DFT results

- double perovskite WNiCa₂O₆: r2SCAN+U shear modulus 79 GPa, Young's modulus 204 GPa
- Sc₂MnO₄ [Fd-3m, no. 227]: DFT-r2SCAN magnetic moment 0.00 μB per atom
- tetragonal PdO [P42/mmc]: DFT-HSE06 calculated band gap 0.90 eV; vs observed: optical gap = 0.8 eV (298 K, Kramers-Kronig analysis)
- Sc2OS2 [C2/m]: DFT-r2SCAN formation energy -2.72 eV per atom
- Ni₅Mn [Cmmm, no. 65]: DFT-r2SCAN largest atomic moment 3.53 μB, magnetisation 1.24 T, size of the spin polarisation at Fermi level 50 %, lead of parallel spins over the best other order 54 meV per magnetic atom
- MnFeSi2 [P21], (20-1) surface: DFT-r2SCAN work function 4.72 eV
- Ru₂NaK₃O₈ [P-3m1, no. 164]: DFT-HSE06 calculated band gap 2.55 eV
- Tc₂Nb₃ [I4/mmm, no. 139]: r2SCAN+rVV10 shear modulus 109 GPa, Young's modulus 284 GPa
- barite-type barium tetrafluoroberyllate: the RPA on formation and cohesion (on r2SCAN's orbitals) cohesive energy by the RPA 5.21 eV per atom, formation energy by the RPA -3.90 eV per atom
- Li3BO3 [P21/c], (110) surface: r2SCAN+rVV10 surface energy 0.84 J/m²
- magnesium hexafluorosilicate [R-3, no. 148]: DFT-r2SCAN volume 11.2 Å³ per atom
- Sn₂MnHo [Pbam, no. 55]: PBEsol+DMFT at 600 K with a fixed double counting (remark: 4f levels left out; 4f moments left out) magnetic ions' share of the states at the poorer edge of the gap by DMFT, taken as 0 if there is no gap or a wide band sets it 0.00 %, mean lasting moment of the Mn atoms by DMFT 3.37 μB